DFT results

## orthorhombic (Pca2_1) Hf0.5Zr0.5O2(001) ferroelectric capacitor with Mo(110) electrodes at zero bias, 8-cation-layer monodomain ordered-alloy film, abrupt interfaces, body-centered cubic molybdenum strained to match, cubic fluorite as the polarization reference
r²SCAN+rVV10 results
remark: this method missed its lab check; includes any change in the interface's bonding
ΔφBn on switching P from pointing toward the electrode to pointing away from it: 0.08 eV
effective screening length λ_eff: 0.007 Å